According to r2SCAN with HSE06 band edges, Au on a HfSiO4 substrate (remark: a learned potential made the glass; doubtful) has a p-type Schottky barrier of 3.78 eV.